Simulation summary

trinickel aluminide (Pm-3m, cubic), bound I–vacancy pair, with the vacancy on the Al site,, I next to 12 Ni by r²SCAN (remark: run without spin, though r2SCAN would give the crystal moments) -> I LVM energy (lowest of 3 modes, fixed host) 18 meV, I LVM energy (middle of 3 modes, fixed host) 18 meV, highest vibrational mode energy ħω of I (host atoms fixed) 18 meV